DFT results

r²SCAN with semicore states predicts that an In atom (bonded to 5 O at 2.04 to 2.21 Å) in amorphous InGaZnO4 cooled from the melt at 3 K/ps (defect-free, melt-quenched sample 1) (remark: such values missed their lab check, which had only other elements; a learned potential made the glass) has a nuclear quadrupole interaction constant C_Q(¹¹⁵In) of -206 MHz.

HSE06 on r²SCAN geometries gives an In atom (bonded to 5 O; to 6 O without the defect; 2.44 Å from the defect) at interstitial H (charge -1; as a hydroxyl; nearest metals In at 2.4 Å, In at 2.7 Å, In at 2.7 Å, In at 2.7 Å and In at 2.8 Å) in amorphous indium-zinc oxide (5:1 In:Zn) (remark: such values missed their lab check, which had only other elements; a learned potential made the glass; it may ionize in a larger cell; metals trap two of the electrons, and in HSE06 such forms are almost never as stable as charge +1) a nuclear quadrupole interaction constant C_Q(¹¹⁵In) of -288 MHz.

HSE06 on r²SCAN geometries predicts that an In atom (with a share of the trapped electrons; neighbours O at 2.08, 2.17, 2.22 and 2.25 Å; nearest metal In at 3.04 Å; 1.56 Å from the defect) at an O vacancy (charge 0; the missing O was bonded to 4 In; nearest metals In at 1.6 Å, In at 1.8 Å, In at 2.4 Å, In at 2.5 Å and In at 3.7 Å) in In2O3 with an amorphous structure (remark: such values missed their lab check, which had only other elements; a learned potential made the glass) has a nuclear quadrupole interaction constant C_Q(¹¹⁵In) of -178 MHz and an electric-field-gradient (EFG) asymmetry η of 0.20.

HSE06 on r²SCAN geometries gives an In atom (bonded to 5 O; 3.36 Å from the defect) at interstitial H (charge +1; as a hydroxyl; nearest metals Zn at 2.3 Å, Zn at 2.6 Å, Zn at 2.7 Å, In at 2.8 Å and In at 2.8 Å) in amorphous multicomponent oxide with In, Ga and Zn cations in a mole ratio of 4:2:3 (remark: such values missed their lab check, which had only other elements; a learned potential made the glass; the sign means little, as η is near 1) a nuclear quadrupole interaction constant C_Q(¹¹⁵In) of 204 MHz.

HSE06 on r²SCAN geometries gives an In atom (bonded to 6 O at 2.09 to 2.47 Å) in amorphous multicomponent oxide with In, Ga and Zn cations in a mole ratio of 10:1:1 (defect-free, melt-quenched sample 2) (remark: such values missed their lab check, which had only other elements; a learned potential made the glass) a nuclear quadrupole interaction constant C_Q(¹¹⁵In) of -190 MHz.

r²SCAN with semicore states predicts that an In atom (bonded to 6 O at 2.11 to 2.26 Å) in amorphous multicomponent oxide with In, Ga and Zn cations in a mole ratio of 3:1:2 (defect-free, melt-quenched sample 7) (remark: such values missed their lab check, which had only other elements; a learned potential made the glass) has a nuclear quadrupole interaction constant C_Q(¹¹⁵In) of 178 MHz.

HSE06 on r²SCAN geometries predicts that an In atom (bonded to 4 O; to 5 O without the defect; 1.60 Å from the defect) at an O vacancy (charge +2; the missing O was bonded to 1 In and 3 Zn; nearest metals In at 1.6 Å, Zn at 2.5 Å, Zn at 2.5 Å, Zn at 2.7 Å and Ga at 3.0 Å) in amorphous In-Ga-Zn oxide (In:Ga:Zn = 1:1:4) (remark: such values missed their lab check, which had only other elements; a learned potential made the glass) has a nuclear quadrupole interaction constant C_Q(¹¹⁵In) of 256 MHz.

LAK on r²SCAN geometries gives an In atom (bonded to 7 O; 3.92 Å from the defect) at interstitial H (charge +1; as a hydroxyl; nearest metals Zn at 2.3 Å, In at 2.3 Å, Zn at 2.4 Å, Ga at 2.7 Å and Zn at 3.0 Å) in amorphous multicomponent oxide with In, Ga and Zn cations in a mole ratio of 2:1:3 (remark: such values missed their lab check, which had only other elements; a learned potential made the glass; the sign means little, as η is near 1) a nuclear quadrupole interaction constant C_Q(¹¹⁵In) of 169 MHz.

HSE06 on r²SCAN geometries predicts that an In atom (with a share of the trapped electrons; neighbours O at 2.19, 2.20, 2.30, 2.32 and 2.32 Å; nearest metal In at 3.04 Å; 2.42 Å from the defect) at interstitial H (charge -1; as a hydroxyl; nearest metals In at 2.3 Å, Zn at 2.3 Å, In at 2.4 Å, In at 2.5 Å and In at 2.9 Å) in amorphous In-Zn oxide (In:Zn = 2:1) (remark: such values missed their lab check, which had only other elements; a learned potential made the glass; it may ionize in a larger cell; metals trap two of the electrons, and in HSE06 such forms are almost never as stable as charge +1; includes a lasting rearrangement of the glass; the sign means little, as η is near 1) has a nuclear quadrupole interaction constant C_Q(¹¹⁵In) of 164 MHz and an electric-field-gradient (EFG) asymmetry η of 0.89.

HSE06 on r²SCAN geometries gives an In atom (bonded to 6 O at 2.09 to 2.36 Å) in amorphous multicomponent oxide with In, Ga and Zn cations in a mole ratio of 3:1:1 (defect-free, melt-quenched sample 4) (remark: such values missed their lab check, which had only other elements; a learned potential made the glass) a nuclear quadrupole interaction constant C_Q(¹¹⁵In) of -271 MHz.

HSE06 on r²SCAN geometries predicts that an In atom (bonded to 6 O; 2.56 Å from the defect) at an O vacancy (charge +2; the missing O was bonded to 3 In and 1 Zn; nearest metals In at 2.2 Å, In at 2.6 Å, Zn at 2.7 Å, In at 2.7 Å and In at 3.3 Å) in amorphous multicomponent oxide with In, Ga and Zn cations in a mole ratio of 2:1:1 (remark: such values missed their lab check, which had only other elements; a learned potential made the glass; includes a lasting rearrangement of the glass) has a nuclear quadrupole interaction constant C_Q(¹¹⁵In) of 269 MHz.

r2SCAN meta-GGA gives an In atom (bonded to 6 O; 3.34 Å from the defect) at an O vacancy holding one H (charge -1; as H on metal; the missing O was bonded to 3 In and 1 Zn; nearest metals In at 1.7 Å, Zn at 2.0 Å, Zn at 2.2 Å, Zn at 2.7 Å and Zn at 3.0 Å) in amorphous In-Zn oxide (In:Zn = 1:3) (remark: such values missed their lab check, which had only other elements; a learned potential made the glass; it may ionize in a larger cell; metals trap two of the electrons, and in HSE06 such forms are almost never as stable as charge +1) a nuclear quadrupole interaction constant C_Q(¹¹⁵In) of 143 MHz and an electric-field-gradient (EFG) asymmetry η of 0.85.